amorphous InGaZnO4 (cooled at 270 K/ps), Ga atom (bonded to 4 O; 3.09 Å from the defect) at interstitial H (charge -1; as H on metal; nearest metals Ga at 1.6 Å, Zn at 2.3 Å, Zn at 2.5 Å, In at 3.1 Å and Ga at 3.1 Å)
functional: HSE06 on r²SCAN geometries
remark: such values missed their lab check; a learned potential made the glass; usually not the lowest form at this charge
⁷¹Ga NMR quadrupolar coupling parameter C_Q: 21.7 MHz